Simulation summary

NbVF6 (I4/mmm), [110] axis strained by +1%, remaining dimensions unchanged by PBEsol => net magnetic moment μ 0.0 μ_B/atom
LiPdP (F-43m) by vdW-DF-cx => enthalpy of formation -0.4 eV/atom
ordered Rb0.5K2.5P (P3m1) by PET-OMat-S (machine-learned potential) => enthalpy of formation -0.2 eV/atom
zinc-blende Si0.5Ge0.5 (F-43m) by DD-RSH-CAM => theoretical energy band gap 1.0 eV; vs lab value: Si0.5Ge0.5 (alloy, amorphous): optical gap = 1.45 eV (film, hydrogenated a-Si,Ge:H, about 50 at.% Ge, glow discharge, Tauc plot)